First-principles data

CoNbSi2 (space group Pmmm, no. 47), on the lattice of CoVSi2; optB86b-vdW; D(E) averaged from about 0.2 eV below to about 0.2 eV above EF: 0.513 states/eV per atom; average Fermi velocity: 2.925 10⁵ m/s; highest spin magnetic moment among all atomic sites: 0.000 Bohr magnetons